[HSE06] K2Ge(IO3)6 (R-3, rhombohedral), chlorine replacing oxygen, 18f (0.05, 0.57, 0.36) (remark: further charges may be stable): charge-state transition level (+/−) referenced to the VBM = 2.86 eV, charge-state transition level (+/−) under the CBM = 1.67 eV
[r2SCAN] Ca3Au2Ga4 (C2/m), (20-1) surface, ending in Au over Ca: WF = 3.69 eV
[HSE06] Al4TiO8 (C2/m, monoclinic), oxygen-site vacancy, Wyck. 4i, x/a = 0.36, y/b = 0, z/c = 0.54 (remark: further charges may be stable): charge-state transition level (2+/+) referenced to the VBM = 3.53 eV, charge-state transition level (2+/+) under the CBM = 0.64 eV
[HSE06] antifluorite Na2S (Fm-3m, cubic), copper at an interstitial site (remark: further charges may be stable): charge-state transition level (2+/+) referenced to the VBM = 0.46 eV, charge-state transition level (2+/+) under the CBM = 3.07 eV, charge-state transition level (+/−) referenced to the VBM = 3.26 eV, charge-state transition level (+/−) under the CBM = 0.27 eV
[r2SCAN+rVV10] Ca5O4(OH)2 (P-3m1, trigonal): calculated energy band gap of an isolated layer = 3.72 eV
[r2SCAN] ordered Ta0.5Nb0.5O2 (C2/m, monoclinic): dNN(Ta–O) = 1.78 Å, dNN(Nb–O) = 2.05 Å
[r2SCAN+rVV10 with HSE06 band edges] Bi2OS2 (P4/nmm): p-type pinning energy E_pin(p) − E_VBM = 0.48 eV, n-type Fermi-level limit below the conduction band edge = -0.03 eV
[r2SCAN+U] (010) SrFe3(P2O7)2 surface (P21/c, monoclinic), O (out of FeO2) termination above O, P, O, FeO (out of FeO2) and O, from the bulk band edges: CBM depth below vacuum = 3.91 eV